Within RPBE, the (42-61) twin in WC-type TaN (remark: not checked against measurements) is found to have a grain boundary energy of 2.572 J/m².